Computed values

PtAgSn2 (space group P-3m1) by PBE → formation energy -0.3 eV/atom